First-principles data

[r2SCAN] monoclinic MoB2O6 [C2]: elastic shear modulus = 41 GPa, Young's modulus E = 100 GPa
[r2SCAN] tetragonal Al8Fe7 [P4/mmm]: elastic shear modulus = 71 GPa, Young's modulus E = 174 GPa
[r2SCAN+U] Cu2ZnMn(AsO4)2 [Pmma]: elastic shear modulus = 44 GPa, Young's modulus E = 119 GPa
[r2SCAN] orthorhombic nickel monophosphide [Pbca]: elastic shear modulus = 79 GPa, Young's modulus E = 204 GPa
[r2SCAN+U] rhombohedral Rh2AlFeO6 [R3]: elastic shear modulus = 102 GPa, Young's modulus E = 267 GPa
[r2SCAN] triclinic Nb2Mg5O10 [P-1], spin polarization neglected: elastic shear modulus = 68.2 GPa, Young's modulus E = 169 GPa
[r2SCAN] TiMo4Co3 [R-3m]: elastic shear modulus = 88 GPa, Young's modulus E = 233 GPa
[r2SCAN] tetragonal Mn2PrGeSi [I4mm]: elastic shear modulus = 62 GPa, Young's modulus E = 150 GPa
[r2SCAN] trigonal ordered Co2Ge0.5Si0.5 [P3m1]: elastic shear modulus = 76 GPa, Young's modulus E = 202 GPa
[r2SCAN] Si2O3F2 [P321]: elastic shear modulus = 19 GPa, Young's modulus E = 41 GPa
[PBEsol] tetragonal Fe20V3Ta5Lu2 [I-4m2]: elastic shear modulus = 90 GPa, Young's modulus E = 225 GPa
[r2SCAN] tetragonal Au3Pd5Ni4 [P4/mmm]: elastic shear modulus = 52 GPa, Young's modulus E = 143 GPa
[r2SCAN] Li2ZnGe [F-43m]: elastic shear modulus = 49 GPa, Young's modulus E = 114 GPa
[r2SCAN] trigonal Fe2MnV3 [P-3m1]: elastic shear modulus = 95 GPa, Young's modulus E = 223 GPa
[PBEsol] tetragonal Th2MnN4 [I4/mmm]: elastic shear modulus = 128 GPa, Young's modulus E = 324 GPa
[r2SCAN+U] triclinic Co3La4IO14 [P1]: elastic shear modulus = 63 GPa, Young's modulus E = 162 GPa
[r2SCAN] monoclinic zinc pyroarsenate [C2/m]: elastic shear modulus = 23 GPa, Young's modulus E = 66 GPa
[r2SCAN+U] rhombohedral VMg2CaO4 [R-3m]: elastic shear modulus = 103 GPa, Young's modulus E = 252 GPa
[r2SCAN] orthorhombic dicobalt nitride [Cmmm]: elastic shear modulus = 108 GPa, Young's modulus E = 276 GPa
[r2SCAN] tetragonal VLuGe [I4/mmm]: elastic shear modulus = 66 GPa, Young's modulus E = 160 GPa
[r2SCAN+U] NaCr2OF5 [Pmc21]: elastic shear modulus = 48 GPa, Young's modulus E = 119 GPa
[r2SCAN] Al2SiO5 [C2/m]: elastic shear modulus = 119 GPa, Young's modulus E = 300 GPa [measured: Al2SiO5 (sillimanite, Pnma): shear modulus = 91.5 GPa (298 K, Voigt-Reuss-Hill average), Young's modulus = 235.9 GPa]
[r2SCAN+rVV10] orthorhombic PtPdAgNa3Se4 [Pmn2_1]: elastic shear modulus = 16 GPa, Young's modulus E = 43 GPa
[r2SCAN+U] Cr2VO5 [Cc]: elastic shear modulus = 97 GPa, Young's modulus E = 252 GPa